DFT results

We ran r2SCAN on TiVSi4 (C2/m) and found that its lattice constant a is 13.21 Å, its lattice constant b is 3.460 Å and its lattice constant c is 7.086 Å.
When HgS (Pnma) is calculated with r2SCAN+D3(BJ), the lattice constant a is 7.236 Å, the lattice constant b is 6.407 Å, the lattice constant c is 4.266 Å, the density is 7.814 g/cm³, the mean distance to the nearest neighbour is 2.375 Å and the mean distance from S to its 2 nearest neighbours is 2.377 Å. Measurements on HgS (trigonal, red, P3121) find a density of 8.1 g/cm³ (293 K).
When lead at the aluminum position (Pb(Al)) in Ga2AlPAs2 (C2) (on 1 of 6 sublattice sites) is calculated with BLYP+D3 (remark: doubtful: it includes the strain energy of another functional's geometry), the substitution energy is 2.4 eV.
We ran HSE06 on a (010) surface slab of Rb2AgNbS4 (~14 Å thick, outermost S replaced by Se) and found that its ionization potential is 5.4 eV.
When Ga2Al2NP3 (P3m1) is calculated with SevenNet-l3i5+D3(BJ) (machine-learned potential), the lowest optical phonon at the zone centre (negative if imaginary) is 63.64 cm⁻¹.
When Ba4Zn2Bi3Sb (Cm) is calculated with PET-OMat-S (machine-learned potential), the transverse speed of sound in a polycrystal is 1.543 km/s and the elastic Debye temperature is 150.9 K.
We ran PBEsol on Y substituting for Zr in Pb2ZrTiO6 (Cm) (1 in 4) and found that its substitution energy is 2.6 eV.
When ZrAuIn (P-62m) is calculated with HISS, the theoretical band gap is 0.0 eV.